DFT results

Calculations on tetragonal TiNbCN [I-4m2] with revPBE (remark: doubtful: it includes the strain energy of another functional's geometry) yield a ΔE_mix vs. P4/mmm TiNbN2 and P4/mmm TiNbC2 of -35.31 meV atom⁻¹.
Calculations on Ti2Nb2C3N [I4/mmm] with r2SCAN (remark: doubtful: it includes the strain energy of another functional's geometry) yield a ΔE_mix vs. P4/mmm TiNbN2 and P4/mmm TiNbC2 of -47.45 meV atom⁻¹.
Calculations on tetragonal Ti2Nb2CN3 [I4/mmm] with r2SCAN (remark: doubtful: it includes the strain energy of another functional's geometry) yield a ΔE_mix vs. P4/mmm TiNbN2 and P4/mmm TiNbC2 of -18.09 meV atom⁻¹.